Calculations on one HCl molecule in a-SiCN:H with 21 at.% H (modeled as Si₄₆N₃₂C₂₆H₂₈) (bottleneck site of one cell, centred 1.77 Å from the nearest atom of the original gas-free glass, encircled by 11 Si, 5 C and 6 N ring atoms, nearest contact hydrogen to hydrogen at 1.42 Å) with r2SCAN+rVV10 (remark: not checked against measurements; the glass is a bond-switching model; for the intact gas, which may also react with the glass) yield a permeation barrier (highest point on the lowest-barrier path through the glass, relative to the free gas) of 0.84 eV and a ZPE correction to the permeation barrier of 0.05 eV.

Calculations on one CH4 molecule in porous organosilicate glass (SiCOH) with two methyl groups to three Si (modelled as Si27C18O45H54) with PBE0-D3(BJ) on r2SCAN+rVV10 geometries (remark: not checked against measurements; the glass is a bond-switching model; in some cells a lower path may be missing, or the top is approximate, as no saddle converged, or one of the path's saddles is unconfirmed, so the barrier may be too low, or the gas only turns or shifts at the saddle, or what the saddle joins is unconfirmed) yield a median permeation activation energy EP (5 cells, maximum along the most favorable pathway through the glass, measured from the free gas) of -0.16 eV and an overall diffusion barrier along the optimal minimum-energy path (MEP) through the glass, referenced to the lowest-energy site (5-cell median) of 0.11 eV.